DFT results

When a freestanding (001)-oriented ZrO2 thin film 6 cation layers thick, cut from the ferroelectric orthorhombic Pca2_1 phase (polar axis c, at -1.5% biaxial strain, bare, faces named by its polarization as cut) is calculated with PBEsol on r2SCAN+rVV10 geometries (remark: not checked against measurements; the film left that phase as it relaxed, and what it became depends on the search), the (E_slab − N·E_bulk)/(2A), with E_bulk at the same strain as the slab is 1.481 J m-2, the energy with respect to strain-free monoclinic bulk (P21/c) is 465.7 meV per cation and the vacuum level of the positively polarized surface relative to the negatively polarized surface is 0.00 eV.
We ran r2SCAN on r2SCAN+rVV10 geometries on a freestanding (001)-oriented HfO2 thin film 4 cation layers thick, cut from the ferroelectric orthorhombic Pca2_1 phase (polar axis c, bare, faces named by its polarization as cut) (remark: not checked against measurements; the film left that phase as it relaxed, and what it became depends on the search) and found that its surface excess energy per unit area relative to the parent crystal, averaged over both sides is 1.633 J m-2, its relative energy with the bulk monoclinic (P21/c) phase set to zero is 729.2 meV per cation and its vacuum level of the positively polarized surface relative to the negatively polarized surface is 0.00 eV.
When a freestanding (011)-oriented Hf0.5Zr0.5O2 thin film 8 cation layers thick, cut from the ferroelectric orthorhombic Pca2_1 phase (polar axis c, Hf and Zr in alternate planes, bare, faces named by its polarization as cut) is calculated with one-shot HSE06 on r2SCAN+rVV10 orbitals and geometries (remark: not checked against measurements; the film left that phase as it relaxed, and what it became depends on the search), the surface excess energy per unit area relative to the parent crystal, averaged over both sides is 1.248 J m-2 and the relative energy with the bulk monoclinic (P21/c) phase set to zero is 431.0 meV per cation.